Mo2Sb3 [C2/m], (100) surface, 5.9 Å film
functional: LDA
remark: doubtful: it includes the strain energy of another functional's geometry
E<sub>surf</sub>: 0.8 J/m^2

Co2Cu5 [Immm], (100) surface, 6.1 Å film
functional: r2SCAN
E<sub>surf</sub>: 1.9 J/m^2

Mg<sub>2</sub>Pd<sub>5</sub>Al [Pbam, no. 55], (100) slab, 5.4 Å thick film
functional: HSE06
remark: doubtful: it includes the strain energy of another functional's geometry
E<sub>surf</sub>: 1.5 J/m^2

CoCuSn<sub>2</sub> [P-6m2, no. 187], (11-20) slab, 8.0 Å thick film
functional: PBEsol
E<sub>surf</sub>: 1.3 J/m^2